RPBE ΔSCF on r²SCAN+rVV10 geometries run on adsorbate-free Ru (0001) facet, C atom (bonded to 3 H and Si; one of 3 alike) of intact adsorbed SiMe3(NMe2), adsorbate coverage of 0.99 per nm² (remark: not checked against measurements; the hole is probably overscreened in this small cell; a charge-transfer final state, so the main line may lie higher) finished: shift in carbon 1s binding energy, after adding the work function of the surface without adsorbate, from that of C bonded to 3 H and one Si in N,N-dimethyltrimethylsilylamine vapour = 0.30 eV
binary-encounter-Bethe (BEB) theory on Hartree-Fock orbitals with an ωB97M-V threshold run on gaseous InMe(NH2), name: amido(methyl)indium (remark: not checked against measurements) finished: peak total electron-impact ionisation cross-section = 10.0 Å², electron energy at which the ionization cross section peaks = 74 eV